Computed values

compound; theory; remark; result; experimental value
Ge(110) (Fd-3m) covered by MgAl2O4(110) (Fd-3m); r2SCAN+rVV10 with HSE06 band edges; -; "valence-band offset (MgAl2O4 minus Ge) -4.61 eV; conduction-band offset (MgAl2O4 minus Ge) 1.99 eV"; -
4H SiC(11-20) covered by ZnGeN2(010) (Pna2_1); r2SCAN+rVV10 with HSE06 band edges; -; "valence-band offset (ZnGeN2 minus SiC) -0.979 eV; conduction-band offset (ZnGeN2 minus SiC) -0.856 eV"; -
MgTe(11-20) (P6_3mc) covered by BN(110) (F-43m); r2SCAN+rVV10 with HSE06 band edges; -; "valence-band offset (BN minus MgTe) -2.10 eV; conduction-band offset (BN minus MgTe) 0.583 eV"; -
Bi2Te2S(0001) (R-3m) covered by Bi2Te2Se(0001) (R-3m); r2SCAN+rVV10 with HSE06 band edges; -; "valence-band offset (Bi2Te2Se minus Bi2Te2S) -0.0283 eV; conduction-band offset (Bi2Te2Se minus Bi2Te2S) 0.0344 eV"; -
Fm-3m HgF2(110) on C2/c ZrMo2O8(001); r2SCAN+rVV10 with HSE06 band edges; -; "valence-band offset (HgF2 minus ZrMo2O8) -0.622 eV; conduction-band offset (HgF2 minus ZrMo2O8) -2.47 eV"; -
RbI(100) (Fm-3m) covered by BaTiO3(100) (Amm2); r2SCAN+rVV10 with HSE06 band edges; -; "valence-band offset (BaTiO3 minus RbI) -1.34 eV; conduction-band offset (BaTiO3 minus RbI) -2.43 eV"; -
TiO2(101) (I4_1/amd) covered by MgCl2(0001) (P-3m1); r2SCAN+rVV10 with HSE06 band edges; -; "valence-band offset (MgCl2 minus TiO2) -0.479 eV; conduction-band offset (MgCl2 minus TiO2) 2.93 eV"; -
Rb2CaH4(001) (I4/mmm) covered by Cu2HgGeS4(110) (I-42m); r2SCAN+rVV10 with HSE06 band edges; -; "valence-band offset (Cu2HgGeS4 minus Rb2CaH4) 1.01 eV; conduction-band offset (Cu2HgGeS4 minus Rb2CaH4) -2.34 eV"; -
Nb2O5(111) (C2/c) covered by BiO2(111) (C2/c); r2SCAN+rVV10 with HSE06 band edges; -; "valence-band offset (BiO2 minus Nb2O5) 0.118 eV; conduction-band offset (BiO2 minus Nb2O5) -1.68 eV"; -
P3221 SiO2(01-11) on I4/mmm Ca4Sb2O(001); r2SCAN+rVV10 with HSE06 band edges; -; "valence-band offset (SiO2 minus Ca4Sb2O) -4.96 eV; conduction-band offset (SiO2 minus Ca4Sb2O) 1.54 eV"; -
F-43m ZnSe(110) on Fm-3m ZrO2(110); r2SCAN+rVV10 with HSE06 band edges; -; "valence-band offset (ZnSe minus ZrO2) 2.29 eV; conduction-band offset (ZnSe minus ZrO2) -0.362 eV"; -
Ga2AsP(112) (P-4m2) [zincblende (110)] covered by CaZrO3(100) (Pnma); r2SCAN+rVV10 with HSE06 band edges; -; "valence-band offset (CaZrO3 minus Ga2AsP) -3.29 eV; conduction-band offset (CaZrO3 minus Ga2AsP) 0.586 eV"; -
Cu2CdSnS4(001) (I-42m) covered by NaCl(100) (Fm-3m); r2SCAN+rVV10 with HSE06 band edges; -; "valence-band offset (NaCl minus Cu2CdSnS4) -2.62 eV; conduction-band offset (NaCl minus Cu2CdSnS4) 2.99 eV"; -
Bi2Te3(0001) (R-3m) covered by La2O3(0001) (P-3m1); r2SCAN+rVV10 with HSE06 band edges; -; "valence-band offset (La2O3 minus Bi2Te3) -1.36 eV; conduction-band offset (La2O3 minus Bi2Te3) 3.66 eV"; -
Bi2Al4O9(100) (Pbam) covered by LaYO3(100) (Pnma); r2SCAN+rVV10 with HSE06 band edges; -; "valence-band offset (LaYO3 minus Bi2Al4O9) 0.0296 eV; conduction-band offset (LaYO3 minus Bi2Al4O9) 2.53 eV"; -
CsPbF3(110) (Pm-3m) covered by GaAs(110) (F-43m); r2SCAN+rVV10 with HSE06 band edges; -; "valence-band offset (GaAs minus CsPbF3) 1.43 eV; conduction-band offset (GaAs minus CsPbF3) -0.0276 eV"; -
P42/nmc HfO2(001) on Pca21 CoAsS(010); r2SCAN+rVV10 with HSE06 band edges; -; "valence-band offset (HfO2 minus CoAsS) -2.69 eV; conduction-band offset (HfO2 minus CoAsS) 1.83 eV"; -
HfO2(110) (Fm-3m) covered by GaAs(110) (F-43m); r2SCAN+rVV10 with HSE06 band edges; -; "valence-band offset (GaAs minus HfO2) 3.17 eV; conduction-band offset (GaAs minus HfO2) -0.960 eV"; "the interface of GaAs with HfO2: valence band offset 2.1 eV (GaAs's edge is the higher); the interface of HfO2 with GaAs: conduction band offset 1.9 eV (in size)"
La2Hf2O7(110) (Fd-3m) covered by MgS(100) (Fm-3m); r2SCAN+rVV10 with HSE06 band edges; -; "valence-band offset (MgS minus La2Hf2O7) 1.95 eV; conduction-band offset (MgS minus La2Hf2O7) -0.120 eV"; -
Bi2O2Se(103) (I4/mmm) covered by KZnF3(100) (Pm-3m); r2SCAN+rVV10 with HSE06 band edges; -; "valence-band offset (KZnF3 minus Bi2O2Se) -2.06 eV; conduction-band offset (KZnF3 minus Bi2O2Se) 3.37 eV"; -
BeSe(110) (F-43m) covered by CuAlS2(110) (I-42d); r2SCAN+rVV10 with HSE06 band edges; -; "valence-band offset (CuAlS2 minus BeSe) 0.0805 eV; conduction-band offset (CuAlS2 minus BeSe) -0.120 eV"; -
CaPdF6(01-12) (R-3) covered by CuAlO2(11-20) (P6_3/mmc); r2SCAN+rVV10 with HSE06 band edges; -; "valence-band offset (CuAlO2 minus CaPdF6) 2.00 eV; conduction-band offset (CuAlO2 minus CaPdF6) 1.07 eV"; -
BaSnO3(110) (Pm-3m) covered by CdS(110) (F-43m); r2SCAN+rVV10 with HSE06 band edges; -; "valence-band offset (CdS minus BaSnO3) 1.30 eV; conduction-band offset (CdS minus BaSnO3) 0.825 eV"; -
In2O3(100) (Ia-3) covered by CaWO4(001) (I4_1/a); r2SCAN+rVV10 with HSE06 band edges; -; "valence-band offset (CaWO4 minus In2O3) -0.729 eV; conduction-band offset (CaWO4 minus In2O3) 2.25 eV"; -
SrO(100) (Fm-3m) covered by NaCl(100) (Fm-3m); r2SCAN+rVV10 with HSE06 band edges; -; "valence-band offset (NaCl minus SrO) -2.64 eV; conduction-band offset (NaCl minus SrO) -0.734 eV"; -
Ca3WO6(001) (P2_1/c) covered by AgCl(110) (Fm-3m); r2SCAN+rVV10 with HSE06 band edges; -; "valence-band offset (AgCl minus Ca3WO6) 1.24 eV; conduction-band offset (AgCl minus Ca3WO6) -1.02 eV"; -
Si(111) (Fd-3m) covered by BAs(110) (F-43m); r2SCAN+rVV10 with HSE06 band edges; -; "valence-band offset (BAs minus Si) -0.153 eV; conduction-band offset (BAs minus Si) 0.486 eV"; -
LaGaO3(100) (Pnma) covered by KZnF3(110) (Pm-3m); r2SCAN+rVV10 with HSE06 band edges; -; "valence-band offset (KZnF3 minus LaGaO3) -1.63 eV; conduction-band offset (KZnF3 minus LaGaO3) -0.754 eV"; -
I41/a BaMoO4(101) on P63mc CdS(10-10); r2SCAN+rVV10 with HSE06 band edges; -; "valence-band offset (BaMoO4 minus CdS) -1.63 eV; conduction-band offset (BaMoO4 minus CdS) 1.70 eV"; -
GaAs(111)B (F-43m) covered by MgBr2(0001) (P-3m1); r2SCAN+rVV10 with HSE06 band edges; -; "valence-band offset (MgBr2 minus GaAs) -3.94 eV; conduction-band offset (MgBr2 minus GaAs) 0.217 eV"; -
Ge2Sb2Te5(0001) (P-3m1) covered by Na3P(0001) (P6_3/mmc); r2SCAN+rVV10 with HSE06 band edges; -; "valence-band offset (Na3P minus Ge2Sb2Te5) 0.0984 eV; conduction-band offset (Na3P minus Ge2Sb2Te5) 0.923 eV"; -
GdAlO3(001) (Pnma) covered by PrAlO3(11-20) (R-3c); r2SCAN+rVV10 with HSE06 band edges; 4f levels left out; "valence-band offset (PrAlO3 minus GdAlO3) -0.135 eV; conduction-band offset (PrAlO3 minus GdAlO3) -1.53 eV"; -